Formula & Space group & Method & Result \\
\hline
Si₆TiV₂ & C222 & DFT (PBEsol) & lowest ω_opt(Γ) (< 0 if imaginary) 137.4 cm-1; λ 0.217; electron mean free path (EMFP) at 300 K 13.67 nm \\
CaPtZn2 & P4/mmm & HSE06 hybrid DFT & lowest ω_opt(Γ) (< 0 if imaginary) -41.51 cm-1 \\